Computed values

Crystal, System, Theory, Remark, "Shortest Mo–N distance between the molecule and an inhibitor (Mo in the molecule, N in the inhibitor) [angstrom]", "Shortest Mo–C distance between the molecule and an inhibitor (Mo in the molecule, C in the inhibitor) [angstrom]", d_min(O_molecule–Ti_surface) [angstrom], Precursor Mo height above the top non-hydrogen atom of the undisturbed layer [angstrom], net molecular charge in the adsorbed state (Bader partitioning) [e]
clean C54-TiSi2(001) surface, "MoO2Cl2 adsorbed on a full inhibitor layer of pyridine (bound by pyridine → C5H4N* + H*; 3.8 per nm²), less one molecule per cell,, supercell area of 1.57 nm²", r2SCAN+rVV10, the slab has a lower form, 2.31, 2.22, 1.90, -0.9, -0.94